Calculated properties

At the PBEsol on rescaled r²SCAN geometries level, a free-standing 0.43 nm thick (100) film of W2N (I41/amd) (2 atomic layers, 300 K, current along [010]) (remark: not checked against measurements) shows a ballistic Landauer conductance per unit width at μ − EF = -0.2 eV of 6.53 G₀/nm, a ballistic Landauer conductance per unit width at μ − EF = -0.1 eV of 6.26 G₀/nm, a ballistic Landauer conductance per unit width at μ − EF = +0.1 eV of 5.43 G₀/nm and a ballistic Landauer conductance per unit width at μ − EF = +0.2 eV of 4.50 G₀/nm.

At the PBEsol on r²SCAN geometries level, Ge migration by the vacancy mechanism in Mo2C (Pbcn) (on Mo's site, paired with a vacancy of Mo, axes a < c < b) (remark: not checked against measurements; activation energies built on it missed their lab check) shows an Em along [001] of 3.46 eV, an upper bound on the migration barrier within the (010) plane of 3.51 eV, an upper bound on the 3D migration barrier of 3.59 eV and a peak energy of the highest impurity–vacancy exchange step, measured from the most strongly bound impurity–vacancy pair of 3.51 eV.

According to r²SCAN, the H interstitial paired with the N self-interstitial in wurtzite GaN (P63mc, no. 186) (net spin 1 μB at charge +1 and 0 μB at charge 0) (remark: such barriers missed their lab check, and real ones can be far lower) has an electron capture barrier Eb (classical, CCD, initial charge state q = +1) of 0.07 eV, a Marcus barrier for electron capture in charge state +1 of 0.03 eV and a ΔEb for h⁺ capture (Marcus), initial charge state 0 of 0.05 eV.

According to rev-vdW-DF2//r²SCAN+rVV10, the reaction O-Zr(C5H5)(NMe2)2* + H2O → O-Zr(C5H5)(NMe2)(OH)* + HNMe2 (co-reactant's ligand exchange; following O-H* + ZrCp(NMe2)3 → O-Zr(C5H5)(NMe2)2* + HNMe2; the grafted Zr is bonded to two O and one OH of the surface) on hydroxylated m-HfO2(001) with 7.6 bridging OH per nm² (1.06 nm² cell) (remark: not checked against measurements) has an E(pre-reaction complex) − E(surface) − E(gas-phase reactant) of -0.84 eV, an energy of reaction ΔEr (reactants and products both separated) of -0.43 eV, a net energy change from isolated reactants to isolated products at the most favorable site examined of -1.22 eV, a pre-desorption reaction energy E_rxn (vs. separated reactants) of -1.08 eV and an energy cost of releasing the product molecule from the surface into the gas phase of 0.65 eV.

According to LAK on r²SCAN geometries, an O atom (bonded to 3 In; 2.71 Å from the defect) at an O vacancy (charge 0; the missing O was bonded to 4 In; nearest metals In at 1.7 Å, In at 2.2 Å, In at 2.4 Å, In at 2.8 Å and In at 3.3 Å) in amorphous oxide of In and Ga in the atomic ratio 3:1 (remark: such values missed their lab check; a learned potential made the glass; it may ionize in a larger cell) has a C_Q (e²qQ/h) of ¹⁷O of 4.43 MHz.

At the PBEsol ΔSCF on r²SCAN geometries level, Hf-site Ta paired with the H interstitial in HfZrO4 (Pc, no. 7) (polar orthorhombic phase, Hf and Zr in alternate (001) planes, charge 0, atom: O with 1 Ta at 2.06 Å, 1 Hf at 2.08 Å and 1 Zr at 2.14 Å, 2.1 Å from the defect) (remark: such values missed their lab check) shows an O 1s BE shift referenced to the same crystallographic site in the pristine host of 0.40 eV and an O 1s binding energy minus its site-averaged value in the defect-free lattice of 0.17 eV.

According to DD-r²SCAN + one-dimensional multiphonon theory with HSE06 coupling, Ga on Zn's site next to a vacancy of O in wurtzite ZnO (P63mc) (net spin 0 μB at charge +3 and 1 μB at charge +2, in a metastable form at charge +3) (remark: one charge is never the lowest (negative U); the pair isn't bound at some charges; from an extrapolated curve; near or past the s-wave limit, so it only shows fast capture; such values missed their lab check badly, and real capture can be far faster) has a σn(T = 300 K) for direct multiphonon capture of an electron at a defect of charge +3 of 2e-12 cm².

According to TASK on r²SCAN+rVV10 geometries, a polar Pca2_1 Hf0.5Zr0.5O2(001) slab between the (110) faces of two niobium electrodes shorted together (8 cation planes thick, ordered alloy, bcc Nb strained to fit the film, abrupt single-domain model, polarization counted from cubic fluorite) (remark: not checked against measurements) has an out-of-plane E-field in the film (negative if depolarizing) of -0.6 MV/cm.

According to r²SCAN+rVV10//rev-vdW-DF2, the N2H4* → 2 NH2* step on the Rh(211) surface at an EtCp precoverage of 1.7 per nm² (1.78 nm² cell) (remark: the same calculation in rev-vdW-DF2 missed its lab check on clean surfaces' barriers; any barrier to entering the layer is left out; the slab's lower magnetic state isn't used) has an apparent activation barrier, referenced to the gas-phase reactant of -1.25 eV.

According to rev-vdW-DF2, the reaction TaNI3* → TaNI2* + I* on N-terminated ε-TaN(10-11) (remark: this method missed its lab check; the saddle has no imaginary mode on a rigid slab) has an activation barrier relative to the adsorbed reactant of 0.00 eV.

According to ωB97M-V/C-PCM//B3LYP-D4, the attack of aqueous HF2⁻, accompanied by NH4⁺, that breaks the Ge–Ge bond of the Ge cluster model Ge(GeH3)2(OH)-GeH3 (3 further explicit waters, etchant at 1 mol/L, its parts already together, direct path with no adduct) (remark: this method missed its lab check) has a relative Gibbs energy of the pre-reactive complex (25 °C, separated reactants as zero) of 29.0 kJ/mol, a ΔG(TS1) vs. separated reactants (Ge-F forms, Ge-Ge breaks, H transfer, 25 °C) of 133.8 kJ/mol, a Gibbs energy with respect to the infinitely separated reactants of the intermediate with the bond cleaved and a new group attached to the centre at 25 °C of 132.0 kJ/mol, a free energy at 25 °C of the second activated complex (2 hydrogen transfers) relative to the sum of the individual reactant free energies of 140.8 kJ/mol and a ΔG(separated reactants → product complex) at 25 °C of 26.8 kJ/mol.

At the r²SCAN+rVV10 level, the etch reaction Fe(s) + 2 HCl(g) + 2 NH3(g) → FeCl2(NH3)2(g) + H2(g) of elemental Fe in bulk form (Im-3m) shows an energy change of the overall reaction per etched atom of -1.59 eV.